Simulation summary

Within DD-RSH-CAM, a Sc-on-Al substitution in Al7BN8 in No. 8 (ordered-alloy cell, site 4b, N coordination number 4, mean interatomic distance to these N atoms 1.90 Å) is found to have a 0–0 transition energy for hole capture starting from charge state -1 of 5.03 eV, a Franck-Condon shift dFC for capture of a hole by a center of charge -1 of 1.17 eV, a mean phonon energy ħω for hole capture at q = -1 of 83 meV, a Huang–Rhys factor (lower bound) for hole capture in the -1 charge state of 14.1, a classical barrier for nonradiative hole capture in charge state -1 of 3.17 eV and an emission peak energy for radiative hole capture in charge state -1 of 3.86 eV.